Computed values

At the DFT (PBEsol) level, the In5As2Sb3 (1 0 0) surface [C2/m, no. 12] (11.9 Å thin film) shows a distance between the film's outermost nuclei of 11.44 Å and a shortest distance between two atoms of 2.628 Å.
At the DFT (r2SCAN) level, Si at the O position in delafossite CuYO2 [R-3m, no. 166] (3.12% Si substitution) shows a net spin moment of the cell of 2 μB and a largest spin moment on one atom of 0.342 μB.
At the PET-OMAD-S (machine-learned potential) level, a neutral Ba vacancy defect in α-Cu2BaS2 (pure-element reservoirs, 40-atom supercell) shows a formation energy of 4.04 eV.
At the DFT (r2SCAN) level, the IrBaP (0 1 0) surface [Cmce, no. 64] (7.7 Å thin film) shows a work function of 3.89 eV.
At the hybrid DFT (HSE06) level, Zn8S3Se2Te3 [Pm, no. 6] shows a calculated widest gap near the Fermi level of 1.876 eV and a calculated gap between filled and empty levels of 1.876 eV.
According to PBEsol+D3, the Sn2Ge3C (1 0 0) surface [Imm2, no. 44] (9.7 Å thin film) has a density of states within about 0.2 eV of the Fermi level of 0.264 states/eV per atom.
According to hybrid DFT (HSE06), VNiGa [P-6m2] has a density of states within about 0.4 eV of the Fermi level of 0.541 states/eV per atom.
According to DFT (PBEsol), CsBaIrH6 [F-43m] (remark: doubtful) has an electron effective mass of 1.23 m_e.
At the DFT (r2SCAN) level, Zn at the Al position (next to 12 Al) in Al7Ni [Fm-3m, no. 225] (site fraction 1/28) shows a lattice constant a of 7.796 Å, a mean distance from the doped site to its 12 nearest neighbours of 2.755 Å and a change in volume per atom of -0.133 %.
At the HISS level, Sn substituting for In (14-fold site) in SrCaLa2In4 [R-3m] (1 in 16) shows a density of states within about 0.4 eV of the Fermi level of 0.503 states/eV per atom.
At the N12 level, a neutral Sr interstitial in SrPtNiGa2 [P4/nmm] (30-atom cell, from the pure elements) (remark: doubtful: it includes the strain energy of another functional's geometry) shows a formation energy of 3.06 eV.
According to vdW-DF3-opt2, Ir3VY2 [R-3m, no. 166] has a density of states within about 0.4 eV of the Fermi level of 0.599 states/eV per atom.
According to DFT (PBEsol), Cd at the Ga position in GaPt5P [P4/mmm, no. 123] (site fraction 1/4) has a density of states within about 0.4 eV of the Fermi level of 0.255 states/eV per atom.
According to EAM (force field), Ag2Cu2Pd7Ni [P1, no. 1] has a volume of 14.4 Å³/atom.
According to mBEEF, the Ti2CaN3 (0 1 0) surface [Immm, no. 71] (8.3 Å thin film) has a density of states within about 0.2 eV of the Fermi level of 0.352 states/eV per atom.
According to hybrid DFT (HSE06), RuMgBa2O6 [Fm-3m, no. 225] (remark: not the ground state) has a density of states within about 0.4 eV of the Fermi level of 0.296 states/eV per atom, a spin polarisation near the Fermi level of 99.64 % and a largest spin moment on one atom of 1.276 μB.
At the r2SCAN+SOC level, Sc at the Zr position (14-fold site) in SnAl2Zr5 [Fmmm, no. 69] (site fraction 1/20) shows a density of states within about 0.4 eV of the Fermi level of 1.094 states/eV per atom.
At the DFT (PBEsol) level, In2Ir2La [I4/mmm, no. 139] shows a lowest optical phonon at the zone centre (negative if imaginary) of 66.36 cm⁻¹.
According to DFT (PBEsol), a sheet of Hf2TiS5Se has an electron affinity of 5.49 eV.
According to PET-OMAD-S (machine-learned potential), AlTaCu10Ag2Rh2 [Fmm2, no. 42] has a volume of 12.9 Å³/atom.
According to PET-MAD-S 1.6 (machine-learned potential), BiSnAuAg4Sb [I212121, no. 24] has a formation energy of 0.12 eV/atom.
According to MACE-MPA-0 (machine-learned potential), P at the Sb position (site 2 of 3) in δ-Sb2Te (site fraction 1/24) (remark: doubtful: it includes the strain energy of another functional's geometry) has a substitution energy of 0.89 eV.
According to optPBE-vdW, the GaCuPt4 (1 0 0) surface [C2/m, no. 12] (16.5 Å thin film) (remark: doubtful: it includes the strain energy of another functional's geometry) has a surface energy of 1.69 J/m2.
At the DFT (PBEsol) level, the AlPdMg2 (0001) surface [P63/mmc, no. 194] (12.9 Å thin film) shows a calculated band gap of 0.00 eV.